Computed values

DFT (PBEsol) run on Sn2MgCaO6 (R3, No. 146) finished: formation enthalpy = -2.2 eV/atom
DFT (LDA) run on ScSi2NbO8 (I-4m2) finished: formation enthalpy = -3.3 eV/atom
DFT (PBEsol) run on Ga2AlP3 (C2221) finished: formation enthalpy = -0.5 eV/atom
DFT (PBEsol) run on PdNbTiHf (P4mm, No. 99) finished: formation enthalpy = -0.3 eV/atom
rVV10 run on WTiS3Se (P3m1, No. 156) finished: formation enthalpy = -1.0 eV/atom
MACE-MPA-0 (machine-learned potential) run on WTaC2 (Pmm2) finished: formation enthalpy = -0.2 eV/atom
PET-MAD-S 1.6 (machine-learned potential) run on Mo2P3 (P-6m2, No. 187) finished: formation enthalpy = -0.6 eV/atom
LAK run on MgBa2Te2F2 (P-4m2, No. 115) (remark: doubtful: it includes the strain energy of another functional's geometry) finished: formation enthalpy = -2.7 eV/atom
optB88-vdW run on AuLiP2 (C2/m, No. 12) finished: formation enthalpy = -0.4 eV/atom
PET-MAD-S 1.6 (machine-learned potential) run on HfCu2P2 (P-3m1, No. 164) finished: formation enthalpy = -0.7 eV/atom
DFT (LDA) run on Al2Cu2Ag (Cm, No. 8) (remark: doubtful: it includes the strain energy of another functional's geometry) finished: formation enthalpy = -0.1 eV/atom
DFT (r2SCAN) run on AlLiS2 (R-3m, No. 166) finished: formation enthalpy = -1.2 eV/atom
DFT (PBEsol) run on AlSnRbF6 (P1, No. 1) finished: formation enthalpy = -3.0 eV/atom
r²SCAN+SOC run on ordered In0.5GaAl0.5NP (Pm, No. 6) finished: formation enthalpy = -0.4 eV/atom
DFT (PBEsol) run on ZrCu2As2 (P-3m1, No. 164) finished: formation enthalpy = -0.5 eV/atom
DFT (PBEsol) run on Lu2TeH4 (R-3m, No. 166) finished: formation enthalpy = -0.8 eV/atom